Relaxed structures from a DFT study of these cases:
- the reaction Sr(OiPr)* + F* + iPrOH(g) → Sr(OiPr)2* + HF(g) at a top Sr atom (originally bonded to 7 F) on SrF2(111)
- the reaction Sr(OiPr)2* → Sr vacancy + Sr(OiPr)2(g) at a top Sr atom (originally bonded to 7 F) on SrF2(111)
- the reaction Sr* + 2 F* → Sr vacancy + SrF2(g) at a top Sr atom (originally bonded to 7 F) on SrF2(111)
- the reaction Sr* + 2 F* + 2 iPrOH(g) → Sr vacancy + Sr(OiPr)2(g) + 2 HF(g) at a top Sr atom (originally bonded to 7 F) on SrF2(111)
- the etch reaction SrF2(s) + 2 iPrOH(g) → Sr(OiPr)2(g) + 2 HF(g) of bulk SrF2 (Fm-3m)
- a top Sr atom (originally bonded to 7 F) carrying 1 OiPr (the surface has 1 F fewer) on SrF2(111)
- a top Sr atom (originally bonded to 7 F) carrying 2 OiPr (the surface has 2 F fewer) on SrF2(111)

They can include metastable forms and reference structures, such as a clean host or a free molecule. Learned potentials proposed many of the starting structures, and made any amorphous part.

A slab (C6F52H14O2Sr27), relaxed in r2SCAN+rVV10 with the first 18 atoms held:
101
Lattice="12.2258 0 0 6.1129 10.5879 0 0 0 27.5" pbc="T T F"
F 2.039 3.528 6.001
F 6.114 3.528 6.001
F 10.19 3.528 6
F 4.077 7.057 6.001
F 8.152 7.057 6.001
F 12.227 7.057 6.001
F 6.114 10.587 6.001
F 10.19 10.587 6
F 14.265 10.586 6.001
Sr 4.076 2.352 6.808
Sr 8.152 2.352 6.808
Sr 12.227 2.352 6.808
Sr 6.114 5.881 6.809
Sr 10.189 5.881 6.808
Sr 14.265 5.881 6.808
Sr 8.152 9.41 6.808
Sr 12.227 9.41 6.808
Sr 16.302 9.41 6.809
F 2.039 1.176 7.65
F 6.114 1.175 7.652
F 10.189 1.176 7.653
F 4.076 4.704 7.652
F 8.152 4.704 7.652
F 12.227 4.704 7.651
F 6.114 8.234 7.652
F 10.19 8.234 7.65
F 14.264 8.234 7.652
F 4.078 2.351 9.285
F 8.152 2.352 9.285
F 12.227 2.352 9.284
F 6.114 5.879 9.285
F 10.19 5.88 9.284
F 14.265 5.881 9.284
F 8.153 9.411 9.283
F 12.227 9.412 9.285
F 16.301 9.411 9.285
Sr 2.037 1.176 10.126
Sr 6.115 1.176 10.128
Sr 10.19 1.179 10.132
Sr 4.076 4.704 10.13
Sr 8.155 4.704 10.132
Sr 12.225 4.704 10.13
Sr 6.113 8.233 10.129
Sr 10.189 8.232 10.126
Sr 14.265 8.234 10.13
F 8.154 0.001 10.976
F 2.037 3.53 10.972
F 6.117 3.529 10.976
F 10.19 3.528 10.983
F 4.075 7.057 10.975
F 8.151 7.058 10.968
F 12.228 7.055 10.971
F 6.114 10.585 10.968
F 10.188 10.586 10.974
F 2.023 1.184 12.6
F 6.118 1.177 12.605
F 10.203 1.181 12.61
F 4.082 4.705 12.609
F 8.164 4.713 12.61
F 12.215 4.698 12.607
F 6.107 8.23 12.61
F 10.189 8.216 12.6
F 14.267 8.238 12.608
Sr 8.155 0.003 13.449
Sr 6.119 3.528 13.45
Sr 10.188 10.585 13.441
Sr 2.042 3.529 13.454
Sr 10.194 3.531 13.487
Sr 4.074 7.056 13.452
Sr 8.146 7.06 13.452
Sr 12.23 7.06 13.454
Sr 6.113 10.58 13.452
F 4.084 2.343 14.26
F 8.15 2.351 14.28
F 6.105 5.874 14.266
F 14.267 5.883 14.27
F 8.163 9.417 14.267
F 12.223 9.421 14.26
F 16.291 9.406 14.267
O 12.231 2.346 14.526
O 10.186 5.888 14.528
C 12.196 2.344 15.931
C 10.167 5.863 15.932
H 11.22 0.405 16.106
H 7.999 5.991 16.107
H 0.777 0.351 16.21
H 2.108 2.533 16.233
H 13.473 4.094 16.153
H 12.32 6.091 16.154
H 8.845 7.561 16.206
H 11.401 7.619 16.229
H 11.297 2.886 16.296
H 10.184 4.815 16.301
C 12.107 0.923 16.486
C 13.414 3.062 16.514
C 8.891 6.5 16.484
C 11.397 6.559 16.513
H 12.043 0.916 17.576
H 13.38 3.104 17.605
H 8.854 6.451 17.575
H 11.417 6.513 17.604

A slab (C6F52H14O2Sr27), relaxed in r2SCAN+rVV10 with the first 18 atoms held:
101
Lattice="12.2258 0 0 6.1129 10.5879 0 0 0 27.5" pbc="T T F"
F 2.039 3.528 6.001
F 6.114 3.528 6.001
F 10.19 3.528 6
F 4.077 7.057 6.001
F 8.152 7.057 6.001
F 12.227 7.057 6.001
F 6.114 10.587 6.001
F 10.19 10.587 6
F 14.265 10.586 6.001
Sr 4.076 2.352 6.808
Sr 8.152 2.352 6.808
Sr 12.227 2.352 6.808
Sr 6.114 5.881 6.809
Sr 10.189 5.881 6.808
Sr 14.265 5.881 6.808
Sr 8.152 9.41 6.808
Sr 12.227 9.41 6.808
Sr 16.302 9.41 6.809
F 2.039 1.175 7.652
F 6.114 1.176 7.651
F 10.19 1.176 7.653
F 4.077 4.704 7.652
F 8.152 4.704 7.652
F 12.226 4.704 7.654
F 6.115 8.235 7.652
F 10.189 8.234 7.651
F 14.265 8.233 7.651
F 4.075 2.352 9.286
F 8.152 2.351 9.284
F 12.228 2.352 9.285
F 6.114 5.881 9.284
F 10.189 5.88 9.284
F 14.264 5.879 9.285
F 8.152 9.412 9.286
F 12.226 9.411 9.284
F 16.304 9.411 9.285
Sr 2.039 1.176 10.129
Sr 6.114 1.177 10.127
Sr 10.19 1.179 10.131
Sr 4.076 4.705 10.129
Sr 8.155 4.702 10.129
Sr 12.223 4.703 10.134
Sr 6.114 8.235 10.129
Sr 10.19 8.232 10.127
Sr 14.265 8.231 10.126
F 0.001 0.003 10.977
F 6.116 3.531 10.972
F 10.189 3.527 10.984
F 14.262 3.529 10.977
F 4.078 7.057 10.974
F 8.15 7.053 10.971
F 12.228 7.057 10.969
F 10.192 10.586 10.977
F 14.264 10.585 10.966
F 2.041 1.179 12.608
F 6.124 1.183 12.604
F 10.178 1.179 12.61
F 4.07 4.708 12.607
F 8.165 4.688 12.608
F 12.215 4.713 12.613
F 6.109 8.242 12.608
F 10.189 8.218 12.6
F 14.271 8.23 12.605
Sr 4.08 -0.001 13.447
Sr 14.264 10.578 13.437
Sr 12.227 0.005 13.451
Sr 2.037 3.531 13.451
Sr 6.114 3.539 13.453
Sr 10.186 3.527 13.492
Sr 4.076 7.059 13.452
Sr 8.147 7.061 13.45
Sr 12.231 7.059 13.454
F 4.078 2.352 14.27
F 12.237 2.353 14.275
F 6.108 5.887 14.263
F 14.273 5.876 14.268
F 8.155 9.421 14.259
F 12.222 9.415 14.262
F 16.305 9.412 14.268
O 8.136 2.348 14.521
O 10.185 5.894 14.515
C 7.983 1.889 15.838
H 7.421 0.923 15.856
H 9.915 0.9 15.901
C 10.18 5.839 15.918
H 12.348 5.906 16.114
H 8.028 6.115 16.124
H 8.984 7.619 16.226
H 6.139 2.963 16.28
H 10.124 4.783 16.263
H 11.54 7.492 16.253
C 9.338 1.619 16.49
C 11.465 6.425 16.502
C 8.96 6.556 16.496
H 9.918 2.545 16.557
C 7.156 2.864 16.674
H 7.633 3.848 16.668
H 9.231 1.215 17.499
H 11.492 6.345 17.591
H 8.929 6.496 17.586
H 7.061 2.532 17.711

A slab (C6F52H14O2Sr27), relaxed in r2SCAN+rVV10 with the first 18 atoms held:
101
Lattice="12.2258 0 0 6.1129 10.5879 0 0 0 27.5" pbc="T T F"
F 2.039 3.528 6.001
F 6.114 3.528 6.001
F 10.19 3.528 6
F 4.077 7.057 6.001
F 8.152 7.057 6.001
F 12.227 7.057 6.001
F 6.114 10.587 6.001
F 10.19 10.587 6
F 14.265 10.586 6.001
Sr 4.076 2.352 6.808
Sr 8.152 2.352 6.808
Sr 12.227 2.352 6.808
Sr 6.114 5.881 6.809
Sr 10.189 5.881 6.808
Sr 14.265 5.881 6.808
Sr 8.152 9.41 6.808
Sr 12.227 9.41 6.808
Sr 16.302 9.41 6.809
F 2.039 1.174 7.65
F 4.076 4.705 7.649
F 6.115 1.174 7.651
F 10.189 1.176 7.653
F 8.153 4.704 7.653
F 12.226 4.704 7.654
F 6.115 8.234 7.652
F 10.19 8.234 7.652
F 14.265 8.234 7.651
F 4.077 2.35 9.283
F 8.153 2.352 9.284
F 12.226 2.351 9.285
F 6.116 5.882 9.285
F 10.189 5.881 9.284
F 14.261 5.882 9.284
F 8.153 9.409 9.286
F 12.228 9.409 9.285
F 16.303 9.412 9.284
Sr 2.038 1.173 10.126
Sr 6.117 1.174 10.126
Sr 10.191 1.182 10.133
Sr 4.075 4.707 10.121
Sr 8.157 4.702 10.133
Sr 12.219 4.701 10.135
Sr 6.114 8.234 10.131
Sr 10.19 8.232 10.129
Sr 14.265 8.233 10.128
F 4.081 0 10.973
F 8.158 0 10.972
F 12.221 -0.001 10.975
F 2.038 3.528 10.963
F 6.112 3.528 10.962
F 10.185 3.528 10.991
F 4.077 7.06 10.971
F 8.154 7.054 10.977
F 12.227 7.055 10.976
F 2.033 1.172 12.595
F 6.129 1.181 12.605
F 10.191 1.203 12.619
F 4.075 4.714 12.596
F 8.148 4.69 12.615
F 12.218 4.693 12.614
F 6.117 8.227 12.608
F 10.193 8.232 12.606
F 14.263 8.226 12.605
Sr 4.082 0.001 13.444
Sr 2.041 3.53 13.436
Sr 6.101 3.534 13.431
Sr 4.073 7.057 13.449
Sr 14.279 10.581 13.449
Sr 10.178 3.525 13.515
Sr 8.155 7.053 13.451
Sr 12.228 7.054 13.45
Sr 6.112 10.581 13.458
F 4.068 2.348 14.247
F 6.108 5.887 14.258
F 10.19 5.896 14.283
F 14.261 5.88 14.265
F 8.166 9.404 14.26
F 12.232 9.413 14.265
F 16.304 9.4 14.261
O 8.138 2.338 14.537
O 12.265 2.345 14.503
H 6.425 2.123 15.693
C 7.522 2.308 15.799
C 12.629 2.445 15.851
H 7.273 4.473 15.935
H 1.185 0.419 16.04
H 13.657 2.871 15.959
H 11.657 4.367 16.123
H 7.799 0.182 16.227
H 11.684 0.597 16.447
C 12.671 1.07 16.518
C 7.674 3.644 16.528
H 10.681 2.959 16.595
C 11.69 3.383 16.601
C 8.048 1.157 16.658
H 9.135 1.227 16.747
H 8.73 3.854 16.714
H 7.152 3.641 17.488
H 0.708 1.135 17.576
H 11.986 3.525 17.643
H 7.614 1.173 17.66

A slab (C6F52H14O2Sr27), relaxed in r2SCAN+rVV10 with the first 18 atoms held:
101
Lattice="12.2258 0 0 6.1129 10.5879 0 0 0 27.5" pbc="T T F"
F 2.039 3.528 6.001
F 6.114 3.528 6.001
F 10.19 3.528 6
F 4.077 7.057 6.001
F 8.152 7.057 6.001
F 12.227 7.057 6.001
F 6.114 10.587 6.001
F 10.19 10.587 6
F 14.265 10.586 6.001
Sr 4.076 2.352 6.808
Sr 8.152 2.352 6.808
Sr 12.227 2.352 6.808
Sr 6.114 5.881 6.809
Sr 10.189 5.881 6.808
Sr 14.265 5.881 6.808
Sr 8.152 9.41 6.808
Sr 12.227 9.41 6.808
Sr 16.302 9.41 6.809
F 6.114 1.175 7.65
F 4.077 4.705 7.648
F 2.038 1.174 7.65
F 10.19 1.176 7.654
F 8.153 4.704 7.655
F 12.226 4.704 7.653
F 6.114 8.234 7.651
F 10.19 8.234 7.652
F 14.264 8.235 7.652
F 4.076 2.35 9.282
F 8.154 2.351 9.284
F 12.226 2.352 9.284
F 6.118 5.882 9.283
F 10.19 5.881 9.284
F 14.262 5.884 9.284
F 8.152 9.408 9.285
F 12.226 9.41 9.286
F 16.301 9.412 9.284
Sr 2.035 1.173 10.124
Sr 6.115 1.175 10.125
Sr 10.189 1.182 10.134
Sr 4.079 4.708 10.12
Sr 8.161 4.699 10.137
Sr 12.221 4.703 10.132
Sr 6.114 8.232 10.128
Sr 10.189 8.231 10.129
Sr 14.264 8.237 10.132
F 8.159 0.003 10.98
F 2.04 3.529 10.957
F 6.115 3.531 10.961
F 10.196 3.528 10.993
F 8.153 7.051 10.978
F 12.225 7.055 10.98
F 16.301 7.062 10.97
F 10.185 10.586 10.97
F 18.333 10.585 10.969
F 2.017 1.18 12.601
F 6.121 1.176 12.591
F 10.198 1.203 12.621
F 4.074 4.72 12.594
F 8.165 4.681 12.618
F 12.229 4.691 12.615
F 6.116 8.223 12.605
F 10.187 8.231 12.606
F 14.259 8.234 12.609
Sr 2.048 3.54 13.421
Sr 6.108 3.533 13.438
Sr 4.076 7.062 13.449
Sr 10.183 10.586 13.437
Sr 18.326 10.577 13.448
Sr 8.149 0.005 13.462
Sr 10.209 3.524 13.52
Sr 8.153 7.047 13.452
Sr 12.225 7.06 13.454
F 4.07 2.345 14.219
F 6.113 5.884 14.266
F 10.193 5.894 14.282
F 14.268 5.891 14.255
F 8.151 9.407 14.26
F 12.218 9.417 14.264
F 16.295 9.406 14.26
O 8.107 2.342 14.511
O 12.253 2.323 14.566
H 1.829 2.073 15.57
C 12.97 2.242 15.773
C 8.028 2.197 15.905
H 5.85 2.087 15.964
H 13.192 4.404 15.979
H 0.574 0.091 16.148
H 8.16 1.129 16.195
H 10.115 2.641 16.222
H 6.521 3.709 16.278
C 6.666 2.634 16.445
H 9.036 4.05 16.362
C 12.541 1.043 16.624
C 9.143 2.981 16.586
C 12.879 3.542 16.577
H 11.464 1.065 16.799
H 11.851 3.721 16.898
H 6.586 2.466 17.521
H 13.515 3.506 17.465
H 0.822 1.045 17.592
H 9.14 2.862 17.672

A molecule (C6H14O2Sr), relaxed in r2SCAN+rVV10:
23
C6H14O2Sr
Sr -1.109 -0.452 -0.038
O 0.351 -1.825 0.771
C 1.381 -2.624 1.249
C 1.545 -3.866 0.377
C 1.127 -3.015 2.703
H 2.335 -2.067 1.217
H 1.734 -3.577 -0.659
H 0.626 -4.459 0.405
H 2.372 -4.496 0.716
H 0.201 -3.593 2.772
H 1.019 -2.121 3.32
H 1.942 -3.619 3.11
O -1.046 1.492 -0.98
C -0.866 2.754 -1.533
C -0.673 3.799 -0.436
C -2.048 3.121 -2.427
H 0.042 2.761 -2.163
H 0.181 3.533 0.19
H -1.564 3.836 0.197
H -0.501 4.796 -0.849
H -2.965 3.152 -1.831
H -2.175 2.371 -3.21
H -1.911 4.097 -2.901
